Within rev-vdW-DF2, solid K4(OSiMe3)4 (molecular crystal, space group F-43c, 2 formula units per primitive cell) is found to have a mean K–O bond distance of 2.622 Å, an average distance between bridged K atoms of 3.752 Å, a minimum intermolecular H–H distance of 2.36 Å, a shortest intermolecular d(C···H) of 3.10 Å, a shortest intermolecular d(Si···H) of 3.80 Å and a shortest intermolecular d(K···C) of 3.59 Å.